Calculated properties

crystal & space group & functional & average volume per atom [A^3/atom] \\
\hline
trigonal GdAu$_{3}$O$_{6}$ & #147 & PBE0 & 13.6 \\
SrRh2O4 & P2/c & r²SCAN & 13.3 \\
monoclinic ordered Y$_{2}$Ge$_{0.5}$Si$_{1.5}$O$_{7}$ & #6 & r²SCAN & 13.1 \\
orthorhombic Pb$_{3}$La$_{2}$Sn$_{3}$S$_{12}$ & #26 & r2SCAN+rVV10 & 23.8 \\
rhombohedral KYMg$_{4}$S$_{6}$ & #166 & HSE & 23.9 \\
NiCuAl2 & Fm-3m & r²SCAN & 12.2 \\
LaGdAl2O6 & R32 & r²SCAN & 10.6 \\
monoclinic ordered Mg$_{0.25}$Cd$_{0.5}$Zn$_{0.25}$Sb & #7 & HSE & 27.9 \\
orthorhombic BaCaHgSb$_{2}$ & #36 & r2SCAN+rVV10 & 33.8 \\
Al2Cu2NdCa3O10 & P21, No. 4 & r²SCAN & 12.1 \\
V3SiB6O12NI & I-4c2 & r2SCAN+U & 10.0 \\
CsRbHg2Cd4Te7 & Cmm2 & r²SCAN & 37.5 \\
monoclinic Sr$_{2}$AgInP$_{2}$H$_{2}$ & #11 & r²SCAN & 19.8 \\
cubic Li$_{4}$RhPd$_{6}$P$_{6}$ & #229 & r²SCAN & 14.2 \\
Mg2IrAuSb2 & P-4m2 & r2SCAN+rVV10 & 21.1 \\
orthorhombic Li$_{2}$AgPS$_{4}$ & #31 & HSE06+D3 & 18.9 \\
NaSbTe2 & Fd-3m & r2SCAN+rVV10 & 30.9 \\
rhombohedral Sr$_{2}$AgInAsPH$_{2}$ & #160 & r²SCAN & 22.0 \\
hexagonal TmSiO & #186 & r²SCAN & 16.4 \\
D03 Fe$_{3}$Ni & - & r²SCAN & 11.6 \\
cubic HfAl$_{2}$ & #227 & r²SCAN & 17.1 \\
orthorhombic ordered Rb$_{0.75}$K$_{0.25}$GaO$_{2}$ & #19 & r2SCAN+rVV10 & 15.8 \\
Hf2Ir & Fd-3m & r²SCAN & 19.6 \\
cubic pyrochlore Bi$_{2}$Ti$_{2}$O$_{7}$ & - & r²SCAN & 12.5 \\